Calculated properties

PBEsol on r2SCAN geometries predicts that amorphous Ti38B25N37 with one added Sb atom (starting positions at the largest voids, after relaxation, mean over sites) (remark: the same calculation in r2SCAN missed its lab check; a learned potential made the glass; some hops don't start from their lowest state; single hops understate the barrier to diffusion) has a migration barrier of the lowest-energy single hop, relative to its starting site of 1.60 eV and an E_sol at the TS of the minimum-barrier hop (vs. bulk Sb) of 3.19 eV.
HSE06-D3(BJ)//r2SCAN+rVV10 gives the ligand transfer F* + SiHCl(CH3)2 → Cl* + SiHF(CH3)2, which hands Cl to a top Sc atom (originally bonded to 5 F) on fivefold site on the (100) surface of ScF3 (surface unit cell of 1.62 nm²) (remark: r2SCAN+rVV10 missed its lab check on barriers; a lower path may exist; a more strongly bound state lies off this path) a largest cumulative energy rise from any state to a later one on the reaction and desorption pathway of 0.77 eV.
LDA gives Ca-Nb co-doped h-BN-like GaN (16.7% Ca, 8.33% Nb of cation sites), constrained to be planar (fully relaxed, single Ga36Ca8Nb4N48 SQS) (remark: not checked against measurements) a relative energy with respect to the wurtzite phase of 297.0 meV per formula unit.
harmonic transition-state theory on r2SCAN+rVV10//rev-vdW-DF2 predicts that the reaction Mo(PhEt)2* → Mo(cyclo[C(CHCH3)CHCHCHCHCH])(PhEt)* + H* on Mo(321) precovered with 7.8 O per nm² (1.67 nm² cell, PhEt: ethylbenzene) (remark: the same calculation in rev-vdW-DF2 missed its lab check on clean surfaces' barriers; a pose with a barely broken bond is lower; an adsorbate's ring lies on the surface, and has nearly left its metal; an adsorbed state may be short-lived; may be too fast, as any rise to the separated fragments isn't counted) has a log10 of the rate constant of the forward reaction in s⁻¹ at 200 °C of 7.9, a log10 of the rate constant of the forward reaction in s⁻¹ at 300 °C of 8.7 and a log10 of the rate constant of the forward reaction in s⁻¹ at 400 °C of 9.2.
HSE06-D3(BJ)//r2SCAN+rVV10 with a ωB97M-V cluster correction gives the etch step (*Si)2SiI2 + HI(g) → (*Si)SiI3 + *SiH (HI breaking the Si-Si back bond; once the site has reacted with 1 HI) on dimerized Si(100)-(2×1) with one terminal Si-H bond per dimer atom (1.18 nm² supercell) (remark: r2SCAN+rVV10 missed its lab check on barriers) a barrier height ΔE‡ above the adsorbed pre-reaction complex of 1.44 eV, an ETS (relative to separated reactants) of 1.22 eV, a backward barrier of 1.84 eV and an overall barrier height (largest energy of any state relative to any preceding state) of 1.44 eV.
r2SCAN+rVV10 predicts that the band of the rock of CH3 bonded to N (mixed with the antisymmetric N-C stretch of CH3 bonded to N; the 2nd highest in wavenumber of 3 such; 2 modes per cell) at the reacting site after the step N-H* + HfCp(NMe2)3 → N-Hf(C5H5)(NMe2)2* + HNMe2 on (0001)-oriented β-Si3N4 with 6.0 NH2 and 6.0 NH surface species per nm² (1.5 nm² supercell) (remark: not checked against measurements; the product may have lower forms) has an IR intensity per cell from the dynamic dipole normal to the surface of 4.3 km/mol.
HISS gives interstitial O near the interface of Al2O3 on Al0.25Ga0.75N(0001) (5.9 Å into the Al0.25Ga0.75N from interface 1, the Ga face, (0001), of Al0.25Ga0.75N against Al2O3, bonded to 1 Al + 3 Ga at charge +2, bonded to 1 Al + 2 Ga at charge -2) (remark: one site in one model; a metastable level in HSE06; the same calculation in HSE06 missed its lab check) a defect transition level (0/-1) above EV of Al0.25Ga0.75N of 4.02 eV.
r2SCAN with a full core hole predicts that an O atom (neighbours Ga at 1.85 Å (which has 4 O), Ga at 1.88 Å (4 O), Zn at 1.94 Å (4 O)) in gallium zinc oxide (amorphous, 1 Ga per 1 Zn) (defect-free, melt-quenched sample 1, broadened by 1 eV, energy scale aligned to the experimental peak of ZnO) (remark: such values missed their lab check; a learned potential made the glass) has a photon energy at which the O K-edge absorption cross section first reaches 0.25 Mb of 532.64 eV, an O K-edge absorption centroid position in the 528–548 eV window of 538.76 eV, an energy of the 1st of 2 peaks in the oxygen K-edge X-ray absorption spectrum of 534.1 eV and an O K-edge XAS peak position (peak 2 of 2) of 536.8 eV.
r²SCAN predicts that a Ge(Al) center in α-Al2O3 (R-3c) (net spin moment: 1 μB for charge 0, 0 μB for charge -1) (remark: one charge is never the lowest (negative U); such barriers missed their lab check, and real ones can be far lower) has a classical electron capture barrier at charge 0 from the configuration coordinate diagram of 0.14 eV, an Eb (Marcus), electron capture, q = 0 of 0.15 eV, a classical hole capture barrier at charge -1 from the configuration coordinate diagram of 1.88 eV and a non-radiative hole-capture barrier by Marcus theory, starting from charge state -1 of 1.25 eV.
rev-vdW-DF2 gives an adlayer of CN on Al-terminated D023-ZrAl3(110) (1.47 nm² cell) a Φ(θ = 0.7 nm⁻²) of 4.39 eV, an adsorbate Bader charge, averaged over the adlayer, at 0.7 adsorbates/nm² of -1.14 e, a Φ(θ = 2.7 nm⁻²) of 4.67 eV and an adsorbate Bader charge, averaged over the adlayer, at 2.7 adsorbates/nm² of -2.38 e.
G0W0@ωB97X-D3(BJ)//ωB97X-D3(BJ) predicts that gaseous AlH3(NH3) (name: amminetrihydridoaluminium) (remark: not checked against measurements) has a negative of the energy of occupied level 2 relative to vacuum, counted from the highest, degenerate levels grouped of 12.4 eV, a negative of the energy of occupied level 3 relative to vacuum, counted from the highest, degenerate levels grouped of 15.7 eV, a negative of the energy of occupied level 4 relative to vacuum, counted from the highest, degenerate levels grouped of 18.9 eV and a negative of the energy of occupied level 5 relative to vacuum, counted from the highest, degenerate levels grouped of 30.1 eV.
r2SCAN with a full core hole gives an O atom (neighbours In at 2.03 Å (which has 5 O), In at 2.04 Å (6 O), In at 2.10 Å (6 O)) in amorphous In-Ga oxide (In:Ga = 1:1) (defect-free, quenched sample 7, 1 eV broadening, energy scale calibrated to ZnO's measured peak) (remark: not checked against measurements; a learned potential made the glass) an O K-edge XAS peak cross-section (1st of 2 peaks) of 0.92 Mb and an O K-edge absorption cross section at the 2nd of 2 peaks of 0.86 Mb.
r²SCAN predicts that an O atom (bonded to 3 In and 1 Zn at 1.97 to 2.23 Å) in amorphous In-Ga-Zn oxide (In:Ga:Zn = 2:1:2) (defect-free, quenched sample 6) (remark: such values missed their lab check; a learned potential made the glass; the sign means little, as η is near 1) has a ¹⁷O quadrupole coupling constant (C_Q) of -1.85 MHz and an electric-field-gradient (EFG) asymmetry η of 0.92.
harmonic transition-state theory on r2SCAN+rVV10//rev-vdW-DF2 gives CH3CH2I* → CH2CH2I* + H* on Ru(0001) with 3.1 Me-amd per nm² (1.59 nm² cell, Me-amd: N,N'-dimethylacetamidinate) (remark: the same calculation in rev-vdW-DF2 missed its lab check on clean surfaces' barriers; any barrier to entering the layer is left out; only an estimate, as no saddle converged; may be too fast, as any rise to the separated fragments isn't counted; a reactant or product has no intact minimum; further bonds break past the saddle) a log10(reaction probability per collision from the gas) at 300 °C, site blocking by the layer ignored of -1.4.
BEEF-vdW on rev-vdW-DF2 geometries predicts that an ordered monolayer of the amine C6H7N (R-NH2 → RNH2*, R = phenyl) on bare Re(0001) surface (molecular coverage 4.36 nm⁻², 2 per periodic cell) (remark: not checked against measurements; not every molecule is bonded to the surface) has a grafting energy per molecule from the vapour onto the ungrafted surface (favourable when negative) of -0.72 eV.
PBEsol on rescaled r2SCAN geometries gives an unsupported 2.95-nm-thick nanosheet with (001) faces, made of tetragonal NbAs (I41md) (20 atomic layers thick, inequivalent surfaces, Nb-terminated top covered by an ordered fluorine overlayer at 8.3 atoms nm⁻²) (remark: this method missed its lab check on elements' work functions) an average work function of the top and bottom surfaces of 5.38 eV.
optB88-vdW//rev-vdW-DF2 gives IrF6 adsorbed on silicon-terminated IrSi(011) (lattice axes b < a < c) with a precoverage of 19.1 Ir per nm² (1.57 nm² surface supercell) (remark: the same calculation in rev-vdW-DF2 missed its lab check on clean surfaces) a surface binding energy of the adsorbate, Eb (negative if bound) of -2.57 eV.
DD-RSH-CAM predicts that vanadium (V, which isn't a vacancy) on Si's site in ZrSiO4 (I41/amd) (remark: this method missed its lab check on levels) has a zero-phonon energy for electron capture at a centre of charge +1 of 4.48 eV, an E_rel (e⁻ capture at q = +1) of 1.37 eV, a mean phonon energy Eph for capture of an electron by the +1 charge state of 107 meV, a lower bound on the Huang–Rhys factor S for electron capture in charge state +1 of 12.8, a classical electron capture barrier ΔEb (initial charge +1) of 1.77 eV and an Eem (radiative e⁻ capture, initial charge +1) of 3.11 eV.
RPBE on rescaled r2SCAN geometries gives an unsupported 1.23-nm-thick nanosheet with (11-20) faces, made of trigonal Cu2Al3 (P-3m1) (6-atomic-layer film with current flowing along [0001] at 300 K) (remark: not checked against measurements) a ballistic conductance per unit width of 8.47 G₀/nm, a ballistic conductance normalised to cross-sectional area of 0.524 ×10¹⁵ S/m², a (G_bal/A)/(G_bal/A)_bulk of 0.854 and a fraction of bulk conductivity at the same constant scattering time of 0.714.
r2SCAN on HSE06 geometries gives a substitutional Mn impurity in diamond (C) (charge 0, spin 1/2, about D2d symmetry, nucleus: C with 4 C at 1.54 to 1.55 Å, 2.96 Å from the atom with the most spin, mean of 4 alike) a net unpaired spin inside the atomic Voronoi polyhedron of -0.001 electrons.
HSE06 gives interstitial oxygen in amorphous indium gallium zinc oxide (In:Ga:Zn = 2:1:1) (averaged over sites) (remark: a learned potential made the glass; not checked against measurements; it may sooner change its charge at most sites; a lower hop is often missed) a lowest single-hop barrier (charge -2, the spare oxide ion moves on) of 0.92 eV and a lowest single-hop barrier (charge 0, the O-O bond passes to another pair of O) of 1.41 eV.
RPBE gives Cl diffusion along the coincidence interface of Ru(0001) with Si-terminated 3C-SiC(111) (coincidence-site match of 4:3 surface cells, θ = 30°, SiC strain 1.4%, 1.4%) (remark: the same calculation in r2SCAN missed its lab check; an idealized interface) an excess energy of Cl on a substitutional site over the most favorable Cl configuration there of 0.00 eV, an excess energy of the Cl_Ru–V_Ru defect complex over the most favorable Cl state there of 0.34 eV and an energy of the Cl interstitial/interstitialcy relative to the lowest-energy Cl configuration there of 2.00 eV.
PBEsol predicts that the band of the rock of CH3 bonded to N (the 3rd highest in wavenumber of 3 such; 6 modes per cell) at the reacting site after the step O-H* + Hf(NMe2)4 → O-Hf(NMe2)3* + HNMe2 on Si0.5Ge0.5(100) with OH bonded to each dimer's Si and H bonded to its Ge, alternating from side to side along the dimer row (1.2 nm² supercell) (remark: not checked against measurements; one random arrangement of the alloy; the product may have lower forms) has an IR intensity per cell from the dynamic dipole normal to the surface of 1.7 km/mol.
LAK on r2SCAN geometries gives an O atom (bonded to 2 In and 2 Zn; 2.80 Å from the defect) at an O vacancy (charge +2; the missing O was bonded to 2 In and 2 Zn; nearest metals In at 2.1 Å, Zn at 2.4 Å, In at 2.5 Å, Zn at 2.7 Å and Zn at 2.9 Å) in a-InGaZnO (In:Ga:Zn = 5:1:3) (remark: such values missed their lab check; a learned potential made the glass; includes a lasting rearrangement of the glass) a ¹⁷O quadrupole coupling constant (C_Q) of 2.19 MHz.
PBEsol on HSE06 geometries gives the Li(Al)-Mg(Al) associate in AlN (charge -1, spin 1, about Cs symmetry, nucleus: N with 2 Al at 1.85 Å, 1 Mg at 2.02 Å and 1 Li at 2.15 Å, with the most spin) a ¹⁴N isotropic hyperfine coupling constant of 6.91 MHz, a nitrogen-14 anisotropic hyperfine parameter (A∥ − a)/2 of 12.6 MHz, a ¹⁴N nuclear quadrupole coupling constant of 4.28 MHz and a net unpaired spin inside the atomic Voronoi polyhedron of 0.632 electrons.
r2SCAN+rVV10 predicts that GaMe3 adsorbed on GaAs(100)-(2×2), ending in As-S pairs (molecular adsorbate, areal density 0.78 nm⁻²) (remark: at best metastable, as a reacted form is lower in r2SCAN+rVV10) has a deformation energy of the surface of 0.02 eV, a ΔE_def of the adsorbate of 0.11 eV, an interaction energy of the deformed adsorbate and surface of -0.95 eV and an E_ads,nl (nonlocal dispersion part of the adsorption energy) of -0.37 eV.
r2SCAN+rVV10 predicts that the reaction Si-CH3 + HBr → Si-Br + CH4 of one molecule with one Si-CH3 bond in organosilicate glass (SiCOH) with one methyl group to each Si (modelled as Si22C22O33H66) (at one 1.84 Å bond picked for a low transition state, with the attacked Si bonded to 3 O and 1 C, and the leaving C to 3 H and 1 Si at angles of 111°, 111° and 112° to the bond, at the transition state) (remark: the glass is a bond-switching model) has a QTAIM charge of the attacked Si center of 3.13 e, a Bader effective charge of the departing C atom of -0.28 e, a q_Bader(Br of the molecule) of -0.69 e and a Bader charge on the transferred H atom of -0.07 e.
HISS + one-dimensional multiphonon theory with HSE06 coupling gives the Si(Hf)-W(Hf) associate in monoclinic HfO2 (P21/c) (net spin moment: 0 μB for charge +2, 1 μB for charge +1) (remark: other routes probably dominate; such values missed their lab check badly, and real capture can be far faster) an electron trapping cross-section at room temperature, direct multiphonon mechanism, trap charge +2 before capture of 1.6e-21 cm².
RPBE on rescaled r2SCAN geometries gives a F(i) center in tetragonal WSi2 (I4/mmm) (lowest-energy site, F referenced to HF with H2 as by-product) (remark: not checked against measurements) a heat of solution without zero-point correction of 5.89 eV and a solution energy with zero-point vibrational energy (ZPVE) evaluated at the r2SCAN level of 5.86 eV.
a mean-field microkinetic model on RPBE//rev-vdW-DF2 (worse than guessing on published processes) predicts that thermal ALD of MoSi2 on Si-terminated hexagonal MoSi2(10-11) from Mo(CO)6, then Si2Cl6, then H2 (doses: 10 Pa for 2 s then 100 Pa for 10 s then 100 Pa for 10 s, with 5 s purges) (remark: this model missed its lab check; the model has no sink for the precursor's carbon, so any that stays limits growth; no growth of MoSi2; that may be false, as this functional puts deposition too far uphill) has a net Mo atom uptake per ALD cycle at 100 °C of 0.00 atoms/nm², a net Si atom uptake per ALD cycle at 100 °C of 0.00 atoms/nm², a net Mo atom uptake per ALD cycle at 200 °C of 0.00 atoms/nm², a net Si atom uptake per ALD cycle at 200 °C of 0.00 atoms/nm², a net Mo atom uptake per ALD cycle at 300 °C of 0.00 atoms/nm² and a net Si atom uptake per ALD cycle at 300 °C of 0.00 atoms/nm².
r2SCAN+rVV10 on rev-vdW-DF2 geometries gives an ordered monolayer of the thiol C10H5F17S (R-SH → RS* + ½ H2, R = 1H,1H,2H,2H-perfluorodecyl) on bare tetragonal W2N(001), of the β-Mo2N type (molecular coverage 2.18 nm⁻², 2 per periodic cell) (remark: this kind of calculation missed its lab check; such changes were mostly too negative) a change in work function after coating (Δφ) of -0.42 eV.
r2SCAN+rVV10 predicts that the reaction Ti-O + HF → Ti-F + H-O of one molecule with one Ti-O bond in non-crystalline SrTiO3 (at one 1.79 Å bond picked for a low transition state, with the attacked Ti bonded to 5 O, and the leaving O to 2 Ti and 1 Sr at angles of 106° and 157° to the bond, before the molecule comes) (remark: a learned potential made the glass) has a QTAIM charge of the attacked Ti center of 2.21 e and a Bader effective charge of the departing O atom of -1.16 e.